Computed values

Li₂CaI₄ [C2/m, #12] | HSE12s | computed Eg: 5.13 eV
HfTaC₂ [R-3m, #166], neutral V_{Ta}, supercell size: 28 atoms | PBEsol | electronic density of states near the Fermi level (within about 0.4 eV): 0.241 states/eV per atom
YTiCu₅Pd [Pmm2, #25] | WC (remark: doubtful: it includes the strain energy of another functional's geometry) | formation energy: -0.21 eV atom⁻¹
V₃Co [Pm-3n, #223] | r2SCAN | atomic volume: 12.3 Å3/atom
Hf₃Sn₂S₂Se₈ [P-3m1, #164], Ga_{Sn}, site fraction 1/6 | r2SCAN+D3(BJ) (remark: doubtful: the moment doesn't fit the electron count, so bands are partly filled on this k-mesh) | net spin magnetisation per cell: 0.594 Bohr magnetons | maximum local spin moment: 0.159 Bohr magnetons
Sc₆GeSe₂S₃ [C2/m, #12], Zr_{Sc} (site 2 of 2), site fraction 1/18 | r2SCAN | ΔE_sub: 0.91 eV
CaPdBi, slab cut parallel to the (100) plane, roughly 11 angstroms thick, using the ordered phase's crystallographic axes, outermost bismuth atoms replaced by antimony | HSE06 | computed Eg: 0.00 eV
IrGa₂ [P-62m, #189], In_{Ga} (12-fold site), site fraction 1/18 | r2SCAN+SOC | ΔE_sub: 0.89 eV